| Compound | System | Method | Remark | Result |
|---|---|---|---|---|
| H loss from Ta(NH$_3$)I$_4$* to give Ta(NH$_2$)I$_4$* and H* on the N-terminated (10$\bar{1}$1) facet of epsilon-TaN | - | r²SCAN+rVV10//rev-vdW-DF2 | this method puts whole depositions too far uphill | reaction energy (each species adsorbed separately) -1.32 eV |
| gas-phase dissociative ionization e⁻ + SiMe3(Me-amd) → SiMe2(Me-amd) + CH3⁺ + 2 e⁻ | Me-amd: N,N'-dimethylacetamidinato | B2GP-PLYP-D3(BJ)//ωB97X-D3(BJ) | not checked against measurements | thermochemical threshold energy at 0 K 13.28 eV |
| slab model of the orthorhombic Pca21 HfO$_2$ (001) surface (free-standing, 12 cation layers) | without surface passivation, polar axis along [001], surfaces designated by the film's polarization as cut | r²SCAN+rVV10 | not checked against measurements; the film left that phase as it relaxed, and what it became depends on the search; the phase may yet survive in DFT; a lower form may have been missed | effective coordination number in cation layer 1 (counted from the polarization's positive face) 4.8; effective coordination number in cation layer 2 (counted from the polarization's positive face) 6.0; effective coordination number in cation layer 3 (counted from the polarization's positive face) 6.1; effective coordination number in cation layer 4 (counted from the polarization's positive face) 6.5; effective coordination number in cation layer 5 (counted from the polarization's positive face) 6.7; effective coordination number in cation layer 6 (counted from the polarization's positive face) 6.7 |
| bixbyite yttrium sesquioxide | missing oxygen atom adjacent to a carbon-for-oxygen substitution, ground-state configuration along the migration path | DFT (PBEsol) | a rival form or path lies close; not checked against measurements | lowest principal value of the elastic dipole (positive if it expands the crystal) (charge 0) -8.6 eV; middle principal value of the elastic dipole (positive if it expands the crystal) (charge 0) 0.2 eV; highest principal value of the elastic dipole (positive if it expands the crystal) (charge 0) 5.3 eV |
| the aqueous cleavage of the Ge-H bond of Ge(SiH3)(OH)2-H (a cluster model of SiGe) by water | 3 further explicit waters, in pure water, associative path | r²SCAN-D4/SMD//B3LYP-D4 | this method missed its lab check | Gibbs energy of the reactant complex relative to the separated reactants (25 °C) 5.4 kJ/mol; Gibbs energy of the intermediate relative to the separated reactants (adduct, 25 °C) 78.9 kJ/mol; Gibbs energy of the second transition state relative to the separated reactants (Ge-H breaks and H transfer, 25 °C) 110.6 kJ/mol; Gibbs energy of the product complex relative to the separated reactants (25 °C) -16.6 kJ/mol |
| +2 charge state of the peroxide created when holes self-trap in amorphous In$_2$O$_3$ | charge +2, as a peroxide ion, with O bonded to In at 2.20 Å, In at 2.30 Å, In at 2.35 Å, and O bonded to In at 2.27 Å, In at 2.27 Å, In at 2.35 Å | r2SCAN meta-GGA | a learned potential made the glass | O-O bond length 1.508 Å; highest harmonic wavenumber of the defect's atoms, with the host held 827 cm-1; mean Bader charge of that O -0.72 e |
| near-interfacial V_O defect containing 2 added H atoms, a-HfO$_2$ on a-InGaZn$_4$O$_7$ | 1.0 Å into the a-HfO$_2$ from interface 1 | HSE06 hybrid DFT | one site in one model; this method missed its lab check | isotropic Zn-67 hyperfine coupling of the atom with the most spin (charge state +1) 308.1 MHz |
| H-decorated O vacancy near the interface of amorphous SiO$_2$ on amorphous InGaZnO$_4$ | 6.3 Å into the a-InGaZnO$_4$ from interface 2 | HISS | one site in one model; the glass itself may hold the carrier; the passivant doesn't stay bonded at the defect; an unsure charge correction; the same calculation in HSE06 missed its lab check | transition level above valence band of amorphous InGaZnO4 (+3/+1) 3.50 eV |